Computed values

Crystal; System; Method; Remark; 1σ spread of the Zn 2p core-level binding-energy shift over 8 sites where that atom is Zn [eV]
a-InGaZnO4 (low density, 5.53 g/cc); "metal with a share of the trapped electrons at interstitial H (charge -1; with two electrons trapped on metals)"; LAK ΔSCF on r2SCAN geometries; "not checked against measurements; a learned potential made the glass; most sites may ionize in a larger cell; some sites include a lasting rearrangement of the glass; most sites are probably less stable than at charge +1"; 0.20